DFT results

| Crystal | Space group | Method | Remark | Result |
|---|---|---|---|---|
| CaYbCN$_{2}$Cl$_{2}$ | No. 8 | DFT (r2SCAN) | - | Bader partial charge averaged over Ca sites 1.60 e; Bader partial charge averaged over Yb sites 1.63 e; Bader partial charge averaged over C sites 1.74 e; Bader partial charge averaged over N sites -1.67 e; Bader partial charge averaged over Cl sites -0.82 e |
| MoPr$_{3}$O$_{7}$ | No. 19 | hybrid DFT (HSE06) | 4f moments left out | largest absolute integrated magnetization in any Mo atomic sphere 0.47 μ_B |